DFT results

formula & space group & method & surface energy [J/m2] \\
\hline
(11-23)-oriented VTiO3 surface & #161 & r2SCAN+U+rVV10 & 1.81 \\